Calculated properties

Task: estimate the PBEsol result for the band of the C-C stretch of CH bonded to two C (mixed with the bend of CH bonded to two C; the 2nd highest in wavenumber of 3 such; one mode per cell) at the reacting site after the step Si-H* + CoCp2 → Si-C5H5* + CoH(C5H5) on Si(100)-(2×1):H with one H bonded to each Si of every dimer (A_cell = 1.2 nm²) (remark: not checked against measurements; the product may have lower forms).
Answer: absolute IR intensity A per cell (E-field perpendicular to the surface) 0.9 km/mol